Calculated properties

We ran HSE06 on Si self-diffusion along the Σ9 (114)[1-10] symmetric tilt grain boundary in diamond-cubic Si (charge 0) (remark: not checked against measurements) and found that its vacancy migration barrier along [1-10] (Si vacancy) is 1.45 eV, its vacancy migration barrier along [22-1] (Si vacancy) is 1.95 eV, its activation energy for Si self-interstitial migration along [1-10] is 0.42 eV and its activation energy for Si self-interstitial migration along [22-1] is 1.08 eV.